{"compound": "Ta3H2", "space_group": "#66", "method": "r2SCAN+rVV10", "magnetic moment per atom [μ_B/atom]": 0.00}
{"compound": "V3O4", "space_group": "#227", "method": "r²SCAN", "remark": "the magnetic order is undecided", "magnetic moment per atom [μ_B/atom]": 0.00}